Computed values

r2SCAN+rVV10 run on SnS2-supported HfSSe layer (S-Hf-Se bottom to top) under the AbC AbC → AbC BcA sliding transition, site letters run upward, cations lowercase and anions uppercase, layers constrained to equal in-plane lattice constants (remark: not checked against measurements) finished: interlayer binding energy (in AbC AbC stacking) = 16.32 meV/Å², sliding barrier (out of AbC AbC stacking) = 20.48 meV per unit cell, sliding barrier per area (out of AbC AbC stacking) = 1.755 meV/Å², sliding barrier (out of AbC BcA stacking) = 8.32 meV per unit cell, peak interlayer shear stress (out of AbC AbC stacking) = 373 MPa
rev-vdW-DF2 run on the reaction Mo(PhMe)2* → Mo(cyclo[C(CH2)CHCHCHCHCH])(PhMe)* + H* on Mo(110) precovered with 9.1 O per nm², 1.75 nm² cell (remark: this method missed its lab check on clean surfaces' barriers; the barrier may be too high, as the path starts above the reactants' lowest state; the layer rearranges into a higher form than its reference, and a lower one may exist) finished: reverse activation barrier from the separately adsorbed products = 2.66 eV